First-principles data

Lu4Ag4O9 (Pm) was studied in r2SCAN meta-GGA, where its maximum atomic magnetic moment μ$_{max}$ equals 0.70 Bohr magnetons, its J$_s$ equals 0.00 T and its lowest energy among non-FM spin configurations, referenced to FM equals -19 meV per magnetic atom. TiCl$_2$ (#166) was studied in HSE06+D3, where its maximum atomic magnetic moment μ$_{max}$ equals 1.49 Bohr magnetons, its J$_s$ equals 0.00 T and its lowest energy among non-FM spin configurations, referenced to FM equals -54 meV per magnetic atom. ordered Ba$_{1.5}$Sr$_{0.5}$NbMoO$_6$ (#122) was studied in r2SCAN meta-GGA, where its maximum atomic magnetic moment μ$_{max}$ equals 1.34 Bohr magnetons, its J$_s$ equals 0.00 T and its lowest energy among non-FM spin configurations, referenced to FM equals -204.1 meV per magnetic atom. MnBeF$_4$ (#63) was studied in r2SCAN+U, where its maximum atomic magnetic moment μ$_{max}$ equals 4.21 Bohr magnetons, its J$_s$ equals 0.00 T and its lowest energy among non-FM spin configurations, referenced to FM equals -1 meV per magnetic atom. Within r2SCAN meta-GGA, FeSiN2 (Cc) is found to have a maximum atomic magnetic moment μ$_{max}$ of 3.21 Bohr magnetons, a J$_s$ of 0.00 T and a lowest energy among non-FM spin configurations, referenced to FM of -68 meV per magnetic atom. Fe$_2$Gd$_2$SrO$_7$ (#136) was studied in r2SCAN+U, where its maximum atomic magnetic moment μ$_{max}$ equals 6.84 Bohr magnetons, its J$_s$ equals 0.00 T and its lowest energy among non-FM spin configurations, referenced to FM equals -137 meV per magnetic atom. Within r2SCAN+U, AlCrCl6 (R3) (remark: the magnetic order is undecided) is found to have a maximum atomic magnetic moment μ$_{max}$ of 2.74 Bohr magnetons, a J$_s$ of 0.19 T and a lowest energy among non-FM spin configurations, referenced to FM of 0.0 meV per magnetic atom. FeMnLi$_2$O$_4$ (#113) was studied in r2SCAN+U, where its maximum atomic magnetic moment μ$_{max}$ equals 3.91 Bohr magnetons, its J$_s$ equals 0.16 T and its lowest energy among non-FM spin configurations, referenced to FM equals -97 meV per magnetic atom. Cr$_2$CuTe$_3$Br (#46) was studied in r2SCAN+rVV10, where its maximum atomic magnetic moment μ$_{max}$ equals 3.21 Bohr magnetons, its J$_s$ equals 0.41 T, its magnitude of the spin polarization at the Fermi level equals 38 % and its lowest energy among non-FM spin configurations, referenced to FM equals 17.7 meV per magnetic atom. Ag$_2$IrGd$_6$ (#189) was studied in r2SCAN meta-GGA, where its maximum atomic magnetic moment μ$_{max}$ equals 7.52 Bohr magnetons, its J$_s$ equals 2.32 T, its magnitude of the spin polarization at the Fermi level equals 62 % and its lowest energy among non-FM spin configurations, referenced to FM equals 43 meV per magnetic atom. Within r2SCAN meta-GGA, OsLi$_3$O$_4$ (#139) is found to have a maximum atomic magnetic moment μ$_{max}$ of 1.11 Bohr magnetons and a J$_s$ of 0.00 T. EuMgC$_2$O$_6$ (#167) was studied in r2SCAN meta-GGA (remark: the magnetic order is undecided), where its maximum atomic magnetic moment μ$_{max}$ equals 6.79 Bohr magnetons, its J$_s$ equals 0.71 T and its lowest energy among non-FM spin configurations, referenced to FM equals 0.0 meV per magnetic atom.